monoclinic hafnium dioxide in P2₁/c, nearest-neighbor Zr_Hf–V_O pair, charge -1, spin 1/2, on the O site with 4 Hf at a mean 2.20 Å, about C1 symmetry, nucleus: O with 4 Hf at 2.12 to 2.26 Å, 3.89 Å from the atom with the most spin by r²SCAN on HSE06 geometries -> ¹⁷O quadrupolar coupling constant C_Q -1.35 MHz, N↑ − N↓ in the atom's Voronoi cell 0.042 electrons
α-aluminium oxide, nearest-neighbor La_Al–Y_Al pair, charge +1, spin 1/2, about C1 symmetry, nucleus: O with 4 Al at 1.86 to 1.98 Å, 2.61 Å from the atom with the most spin by r²SCAN on HSE06 geometries -> ¹⁷O quadrupolar coupling constant C_Q 2.11 MHz, N↑ − N↓ in the atom's Voronoi cell 0.025 electrons